Simulation summary

* Ge1 Si1 (P63mc), neutral Ge vacancy (site 2 of 2), 32-atom cell, Si-rich: RPBE (remark: doubtful: it includes the strain energy of another functional's geometry) formation energy 2.0 eV